Computed values

compound & symmetry & case & theory & calculated energy gap [eV] \\
\hline
NaLiAl2O4 & Pc & - & HSE06@PBE & 5.74 \\
ZnSiN$_2$ (zinc silicon nitride) & P3m1 & +2% uniaxial strain along [0001] & GW (G0W0 from PBE) & 1.63 \\
ordered Ta$_3$Ge$_{0.5}$Si$_{0.5}$ & Pm$\bar{3}$ & -1% biaxial strain in the (110) plane & r2SCAN meta-GGA & 0.00 \\
AlInO$_3$ & Imma & +1% biaxial strain in the (010) plane & HSE06@PBE & 3.06 \\